Simulation summary

Ge(100)-(2×1), with one H on each dimer atom, etch step (*Ge)2(*GeH)GeF + HF(g) + H2O(g) → (*Ge)2GeF2 + *GeH2 + H2O(g) (HF breaking the Ge-Ge dimer bond, with H2O as the proton's relay), 1.28 nm² cell by r²SCAN+rVV10 => zero-point energy term ΔZPE in the reaction barrier from the adsorbed state -0.07 eV, ZPE correction to the transition-state energy relative to the separated reactants 0.10 eV, zero-point contribution to the pre-reaction co-adsorption energy of the two molecules 0.17 eV, zero-point energy correction to the reaction energy from separated reactants to separated products 0.01 eV